{"compound": "GeO8SiSn2", "space_group": "C2/m, monoclinic", "method": "DFT-PBE", "reciprocal of the direction-averaged inverse hole effective mass [m₀]": 1.428}
{"compound": "InTe", "system": "sheet", "method": "PBE+D4", "remark": "doubtful", "reciprocal of the direction-averaged inverse hole effective mass [m₀]": 2.494}
{"compound": "antifluorite Mg2Pb", "system": "at 2 gigapascals", "method": "mBJ", "remark": "doubtful: the gap is so narrow that the bands may be inverted", "reciprocal of the direction-averaged inverse hole effective mass [m₀]": 0.111, "expt.": "Mg2Pb (Fm-3m) at ambient pressure: hole mass 0.35 m_e"}
{"compound": "AlGa5N6", "space_group": "R3, rhombohedral", "system": "(0001)-plane biaxial strain: -1.6%", "method": "r²SCAN+rVV10", "reciprocal of the direction-averaged inverse hole effective mass [m₀]": 0.545, "total energy per atom referenced to zero strain [meV atom⁻¹]": 8.695, "average in-plane stress (σ_xx + σ_yy)/2 (tensile > 0) [GPa]": -7.756}
{"compound": "InGaMgO4", "space_group": "R3m", "system": "+0.5% uniaxial strain along [0001]", "method": "DFT-PBEsol", "remark": "doubtful", "reciprocal of the direction-averaged inverse hole effective mass [m₀]": 2.801}
{"compound": "ordered Sc0.5In0.5N", "space_group": "P4/mmm, tetragonal", "method": "optB88-vdW", "remark": "doubtful: the gap is so narrow that the bands may be inverted", "reciprocal of the direction-averaged inverse hole effective mass [m₀]": 0.539}
{"compound": "InO6Sc3", "space_group": "Pm, monoclinic", "method": "rev-vdW-DF2", "remark": "doubtful", "reciprocal of the direction-averaged inverse hole effective mass [m₀]": 1.321}
{"compound": "BaO2Sn", "space_group": "P4mm, tetragonal", "method": "r²SCAN+rVV10", "reciprocal of the direction-averaged inverse hole effective mass [m₀]": 0.965}
{"compound": "Br2I2PbSn", "space_group": "Pm, monoclinic", "system": "(001)-plane biaxial strain: +1.6%", "method": "rev-vdW-DF2", "remark": "doubtful", "reciprocal of the direction-averaged inverse hole effective mass [m₀]": 2.039}
{"compound": "Cd2Te3Zn", "space_group": "Cmc21, orthorhombic", "system": "(010)-plane biaxial strain: +2%", "method": "DFT-PBE", "reciprocal of the direction-averaged inverse hole effective mass [m₀]": 0.166, "total energy per atom referenced to zero strain [meV atom⁻¹]": 5.292, "average in-plane stress (σ_xx + σ_yy)/2 (tensile > 0) [GPa]": 1.181}
{"compound": "NTe3Y3", "space_group": "P-62m, hexagonal", "method": "DFT-r2SCAN", "reciprocal of the direction-averaged inverse hole effective mass [m₀]": 1.764}
{"compound": "α-Ge3N4", "system": "(0001)-plane biaxial strain: +4.5%", "method": "DFT (LDA)", "remark": "doubtful", "reciprocal of the direction-averaged inverse hole effective mass [m₀]": 1.252, "total energy per atom referenced to zero strain [meV atom⁻¹]": 53.87}
{"compound": "AlBrPRb", "space_group": "Cc, monoclinic", "system": "(100)-plane biaxial strain: +0.5%", "method": "DFT-PBEsol", "remark": "doubtful", "reciprocal of the direction-averaged inverse hole effective mass [m₀]": 2.080}
{"compound": "SnO2", "space_group": "P3121", "method": "DFT (LDA)", "remark": "doubtful: the cell may not be fully relaxed", "reciprocal of the direction-averaged inverse hole effective mass [m₀]": 0.850}
{"compound": "GaLu2O6Sc", "space_group": "P-6m2, hexagonal", "system": "+4.5% strain applied along the [1-100] axis", "method": "DFT (LDA)", "reciprocal of the direction-averaged inverse hole effective mass [m₀]": 1.309, "total energy per atom referenced to zero strain [meV atom⁻¹]": 13.47, "σ_uniaxial (tensile > 0) [GPa]": 8.090}
{"compound": "tetragonal LaO4V", "space_group": "I41/amd, tetragonal", "system": "(100)-plane biaxial strain: +1%", "method": "DFT-PBEsol", "remark": "doubtful", "reciprocal of the direction-averaged inverse hole effective mass [m₀]": 1.466}
{"compound": "WMo3Se2Te6", "space_group": "Imm2", "system": "+2.25% shear strain between [001] and [100]", "method": "rVV10", "remark": "doubtful", "reciprocal of the direction-averaged inverse hole effective mass [m₀]": 1.335}
{"compound": "MgAg2SiS4", "space_group": "I-4", "method": "DFT (LDA)", "reciprocal of the direction-averaged inverse hole effective mass [m₀]": 1.070}
{"compound": "In2AlP2As", "space_group": "Imm2", "method": "DFT-PBE", "reciprocal of the direction-averaged inverse hole effective mass [m₀]": 0.186}
{"compound": "HfS5SeSn2", "space_group": "P3m1, trigonal", "method": "DFT-PBE", "reciprocal of the direction-averaged inverse hole effective mass [m₀]": 0.564}
{"compound": "ordered GeS0.25Se0.75", "space_group": "Cc, monoclinic", "method": "rev-vdW-DF2", "reciprocal of the direction-averaged inverse hole effective mass [m₀]": 0.510, "configurational energy (Pm ordering taken as zero) [meV atom⁻¹]": -0.480}
{"compound": "C2SiTi", "space_group": "P3m1, trigonal", "system": "P3m1 ordered phase, 38% dissimilar pairs", "method": "DFT-PBEsol", "reciprocal of the direction-averaged inverse hole effective mass [m₀]": 0.624}
{"compound": "Na2O", "space_group": "Fm-3m", "system": "+1.5% shear strain between [001] and [110]", "method": "DFT-PBEsol", "remark": "doubtful", "reciprocal of the direction-averaged inverse hole effective mass [m₀]": 1.421}
{"compound": "CO6Si2", "space_group": "C222, orthorhombic", "method": "DFT-PBEsol", "remark": "doubtful", "reciprocal of the direction-averaged inverse hole effective mass [m₀]": 2.381}
{"compound": "CsRbI2", "space_group": "P4/mmm", "method": "DFT-PBE", "remark": "doubtful", "reciprocal of the direction-averaged inverse hole effective mass [m₀]": 1.083}
{"compound": "AlCu2GaO4", "space_group": "P-3m1, trigonal", "system": "-3% biaxial strain in (0001), no Poisson relaxation", "method": "DFT-PBE", "remark": "doubtful", "reciprocal of the direction-averaged inverse hole effective mass [m₀]": 3.953, "average in-plane stress (σ_xx + σ_yy)/2 (tensile > 0) [GPa]": -11.12}
{"compound": "InGaAl4As6", "space_group": "C222", "system": "+2.4% biaxial strain in the (001) plane", "method": "DFT (LDA)", "reciprocal of the direction-averaged inverse hole effective mass [m₀]": 0.136}
{"compound": "N4Sn3", "space_group": "I-43d, cubic", "method": "GLLB-SC", "remark": "doubtful", "reciprocal of the direction-averaged inverse hole effective mass [m₀]": 0.950}
{"compound": "AlP", "space_group": "Pa-3, cubic", "method": "DFT (LDA)", "reciprocal of the direction-averaged inverse hole effective mass [m₀]": 0.290}
{"compound": "CuAu-I Ga0.5Al0.5As", "system": "+3% strain applied along the [100] axis", "method": "PBE+D3(BJ)", "reciprocal of the direction-averaged inverse hole effective mass [m₀]": 0.172}
{"compound": "CdGeMgO6Si", "space_group": "R3, rhombohedral", "method": "DFT-r2SCAN", "reciprocal of the direction-averaged inverse hole effective mass [m₀]": 2.022}
{"compound": "BInN2", "space_group": "P3m1, trigonal", "method": "DFT-PBEsol", "reciprocal of the direction-averaged inverse hole effective mass [m₀]": 0.375}